Simulation summary

rev-vdW-DF2 predicts that subsurface interstitial F under the stepped Ir(211) surface (the most weakly bound atom of an adsorbed layer of 9.6 F atoms/nm² (7 per cell), with the others left on the surface, most stable site up to 2.15 Å deep) (remark: metastable, as a structure with a displaced host atom lies over 1 eV lower) has a maximum displacement of a substrate atom due to all F atoms in the supercell of 0.55 Å and a substrate distortion energy E_dist per cell from all fluorine atoms combined of 3.41 eV.
r²SCAN molecular dynamics predicts that the Se recoil in WSe₂ (2H phase, CN = 3 (W), 150-atom supercell, T = 0 K, r2SCAN+rVV10 lattice parameters, v₀ ∥ [-0.11 -0.89 1 -0.55], 104° from a bond axis, miss distance 1.2 Å to the Se atom 4.9 Å ahead, single MD trajectory, 11.9 eV PKA) (remark: may be off, as a trajectory didn't conserve energy well) has a ΔE_pot at 7.21 fs (relative to the pristine crystal) of 0.74 eV, a ΔE_pot at 9.37 fs (relative to the pristine crystal) of 1.13 eV, a ΔE_pot at 13.8 fs (relative to the pristine crystal) of 2.03 eV, a ΔE_pot at 18.44 fs (relative to the pristine crystal) of 2.98 eV, a ΔE_pot at 28.54 fs (relative to the pristine crystal) of 4.86 eV and a ΔE_pot at 43.22 fs (relative to the pristine crystal) of 6.80 eV.
r²SCAN predicts that S substituting for C adjacent to a native C interstitial in 4H-SiC (h configuration on the C sublattice, M(q = +2) = 0 μ_B, M(q = +1) = 1 μ_B) (remark: it has rearranged away from the named sites; the pair isn't bound at some charges; this method missed its lab check) has a trap level E_t − E_v (2+/1+) of 0.91 eV and a trap depth E_c − E_t (2+/1+) of 1.69 eV.
rev-vdW-DF2 predicts that the reaction SiH₃Cl* → SiH₃* + Cl* on Si-terminated Mo₃Si(110) precovered with 8.9 Cl per nm² (1.35 nm² of surface per periodic cell) (remark: not checked against measurements; the layer rearranges into a higher form than its reference, and a lower one may exist) has a reaction energy with each species adsorbed separately of 1.73 eV.
r²SCAN with HSE06 band edges gives Sn substituting for Ga in luzonite-type Ga₃AlAs₄ (atomically ordered alloy, each species in equilibrium with its pure elemental phase) (remark: not checked against measurements) a formation energy (E_F = E_g/2) of 1.05 eV and a favoured charge state with the Fermi energy at the middle of the band gap of 1 e.
r²SCAN+rVV10 gives the reaction Y-O-H* + Ti(OMe)4 → Y-O-Ti(OMe)3* + MeOH (next cycle's ligand exchange; following O-H* + YCp3 → O-Y(C5H5)2* + CpH and then O-Y(C5H5)2* + H2O → O-Y(C5H5)(OH)* + CpH and then O-Y(C5H5)(OH)* + H2O → O-Y(OH)2* + CpH; the grafted Y is bonded to three O and one OH of the surface) on α-cristobalite SiO2(101) with 4.9 single silanols per nm² (1.63 nm² cell) (remark: a surface group had already gained or lost an atom, unlike in the equation; the reference surface relaxed to a lower form; the starting fragment isn't quite the equation's; charges from the smooth valence density) a Bader atomic charge on the reacting H centre at the saddle point of 0.64 e and a Bader atomic charge on the reacting Ti centre at the saddle point of 2.23 e.
ωB97M-V//ωB97X-D3(BJ) gives the bimolecular gas-phase insertion step SiF₂ + AlH(CH₃)₂ → Al(SiHF₂)(CH₃)₂ a Gibbs free energy of reaction at 200 °C and 1 bar of -27.3 kJ mol⁻¹, a Gibbs free energy of reaction at 300 °C and 1 bar of -11.0 kJ mol⁻¹ and a Gibbs free energy of reaction at 400 °C and 1 bar of 5.3 kJ mol⁻¹.
PBEsol predicts that a Na adatom on Rh(111) has a shortest distance to an Rh atom at the most stable adsorption site of 2.95 Å, a vertical distance above the outermost atom of the clean surface, at the minimum-energy site of 2.51 Å, a Bader charge at the lowest-energy site of 0.82 e, an adatom spin moment magnitude (Hirshfeld) at the preferred adsorption site of 0.00 μ_B and an energy cost of moving from the fcc to the hcp hollow of -0.003 eV.
r²SCAN+rVV10 gives the reaction Sc-O + HF → Sc-F + H-O of one molecule with one Sc-O bond in amorphous phase of Sc₂O₃ (for a single typical 2.04 Å bond, target Sc 5-fold coordinated by O, leaving O 4-fold by Sc at 88°, 89° and 134° to the bond) (remark: this method missed its lab check on reaction energies; a learned potential made the glass; other bonds change too; the search is unsure in glasses with a metal; the molecule falls apart with no barrier; the attacked bond doesn't fully break) a reaction energy ΔE referenced to the isolated molecule and the bare glass, negative if favorable of -0.82 eV.
LAK on r²SCAN geometries gives an O atom (neighbours Ga at 1.82 Å (which has 4 O), Zn at 1.93 Å (4 O), Zn at 1.97 Å (3 O); 3.02 Å from the defect) at interstitial H (charge -1; as H on metal; nearest metals Zn at 1.6 Å, Zn at 1.8 Å, Ga at 2.8 Å, Zn at 2.9 Å and Zn at 2.9 Å) in amorphous Ga-Zn oxide (Ga:Zn = 1:1) (remark: such values missed their lab check; a learned potential made the glass; usually not the lowest form at this charge; the sign means little, as η is near 1) a C_Q(¹⁷O) of 3.83 MHz and an EFG asymmetry parameter η of 0.99.
HSE06 ΔSCF on r²SCAN+rVV10 geometries gives a surface O atom (bonded to H and 2 Hf, and to Hf of the adsorbate; level with the adsorbate-free surface's top heavy atom) beside the adsorbed product of the step O-Hf(C5H5)(NMe2)2* + H2O → O-Hf(C5H5)(NMe2)(OH)* + HNMe2 (earlier: HfCp(NMe2)3 binds at O-H and loses NMe2 as HNMe2) on hydroxylated (001) surface of monoclinic HfO₂ with 7.6 bridging OH groups per nm² (at a coverage of 0.95/nm²) (remark: its lab check passed, but had no case like this; the product may have lower forms) an O 1s binding energy (referenced to the vacuum level of the adsorbate-free surface, calibrated to one measured line) of 537.39 eV and an O 1s binding energy shift relative to the substrate peak of 2.08 eV.
optB86b-vdW on r²SCAN geometries gives W diffusion by exchange with a vacancy in NiSi₂ (Fm-3m, No. 225) (replacing nickel, with a nickel-site vacancy as its partner) (remark: not checked against measurements; activation energies built on it missed their lab check) a barrier to long-range 3D migration of 3.14 eV and an E_saddle,max (solute hops) − E_min (solute–vacancy pair) of 3.14 eV.
r²SCAN+rVV10 gives an anatase-based superlattice with TiO₂ and SiO₂ layers parallel to the (001) plane (period of 5 + 1 cation planes, relaxed to zero stress, I-4m2 symmetry, axes a ≤ b referred to the ideal anatase cell) (remark: not checked against measurements; functionals give different space groups) a P_ion (formal charges) of 0.0 μC cm⁻².
LAK on r²SCAN geometries gives an O atom (bonded to 2 Ga and 1 Zn; to 2 Ga and 2 Zn without the defect; 3.04 Å from the defect) at an O vacancy holding one H (charge -1; as H on metal; the missing O was bonded to 1 In, 1 Ga and 1 Zn; nearest metals Zn at 2.2 Å, Ga at 2.2 Å, In at 2.5 Å, Ga at 2.8 Å and Zn at 3.1 Å) in amorphous In-Ga-Zn oxide (In:Ga:Zn = 1:4:1) (remark: such values missed their lab check; a learned potential made the glass; it may ionize in a larger cell; metals trap two of the electrons, and in HSE06 such forms are almost never as stable as charge +1) a C_Q(¹⁷O) of 5.21 MHz.
PBEsol predicts that P_Ti at the coincidence-site interface between C54 TiSi₂(001) and WC-structure TaN(0001) terminated by Ta (area per solute 1.38 nm², commensurate at 7:19 surface cells, twist angle of 4.2°, in-plane strains of -1.2% and -1.8% in TaN, lattice axes labelled a < b < c) (remark: the same calculation in r2SCAN missed its lab check; an idealized interface, with no sites tried inside the TaN; may depend strongly on the coverage; the conductor would break within itself first) has a Δ(2γ_int) per solute atom in the Rice-Wang model, solute on the TiSi₂ fracture surface (negative = embrittling) of -0.47 eV.
PBEsol gives the band of the Si-N stretch of NH2 bonded to Ru and Si (one mode per cell) at the reacting site after the step Ru(chd)(CO)3 → Ru(chd)(CO)2* + CO (chd = 1,3-cyclohexadiene) on β-Si₃N₄(0001) covered with NH₂ (6.0 nm⁻²) and NH (6.0 nm⁻²) (cell covering 1.5 square nanometres) (remark: such values missed their lab check in r2SCAN+rVV10; the product may have lower forms) an ω_harm of 754 cm-1.